Computed values

We ran HSE06 on tetragonal CuSnSb2 (I-42d) (at 3 gigapascals) and found that its density of states within about 0.2 eV of the Fermi energy is 0.437 states/eV per atom.
When tetragonal VMoFe (P4/nmm) is calculated with PBEsol, the density of states within about 0.2 eV of the Fermi energy is 0.650 states/eV per atom, the spin polarisation near the Fermi level is -2.56 %, the largest local magnetic moment (spin contribution) is 1.948 Bohr magnetons, the MCA energy (positive for easy-axis anisotropy) is -0.045 meV/atom, the magnetocrystalline anisotropy constant K (K > 0 for an easy axis) is -0.557 MJ/m³ and the atomic orbital magnetic moment (most magnetic element) is 0.042 Bohr magnetons.
When tetragonal Sc5Cu4Al (P4/mmm) (+4.5% axial strain in the [100] direction) is calculated with PBEsol, the density of states within about 0.2 eV of the Fermi energy is 0.717 states/eV per atom, the total energy per atom referenced to zero strain is 7.756 meV/atom and the σ (uniaxial, tension positive) is 3.116 GPa.
We ran PBEsol on tetragonal Hf3Ge2 (P4/mbm) (sheared by +2.25% between the [001] and [110] axes) and found that its density of states within about 0.2 eV of the Fermi energy is 0.691 states/eV per atom, its total energy per atom referenced to zero strain is 3.255 meV/atom and its τ is 2.509 GPa.
When CaVNO2 (I4/mcm) (on the lattice of CaTaNO2) is calculated with LDA, the density of states within about 0.2 eV of the Fermi energy is 0.240 states/eV per atom.
We ran AM05 on orthorhombic ZrAgAl (Imma) and found that its density of states within about 0.2 eV of the Fermi energy is 1.192 states/eV per atom.
We ran PBEsol on FeB-type MnB (+0.75% axial strain in the [010] direction) and found that its density of states within about 0.2 eV of the Fermi energy is 0.593 states/eV per atom, its spin polarisation near the Fermi level is 30.87 %, its largest local magnetic moment (spin contribution) is 1.822 Bohr magnetons, its total energy per atom referenced to zero strain is 0.588 meV/atom and its σ (uniaxial, tension positive) is 3.309 GPa.
We ran MS0 on orthorhombic CaYAu2Ga4 (Amm2) and found that its density of states within about 0.2 eV of the Fermi energy is 0.226 states/eV per atom.
When HfMnGaC (P-6m2) is calculated with r2SCAN, the density of states within about 0.2 eV of the Fermi energy is 0.494 states/eV per atom, the spin polarisation near the Fermi level is -31.71 % and the largest local magnetic moment (spin contribution) is 1.970 Bohr magnetons.
When tetragonal IrNiSi (P4/nmm) is calculated with optB88-vdW, the density of states within about 0.2 eV of the Fermi energy is 0.771 states/eV per atom.
When C15 TiCr2 is calculated with optB88-vdW, the density of states within about 0.2 eV of the Fermi energy is 0.579 states/eV per atom.
We ran PBEsol on tetragonal Ti8Ir (I4/mmm) and found that its density of states within about 0.2 eV of the Fermi energy is 1.703 states/eV per atom.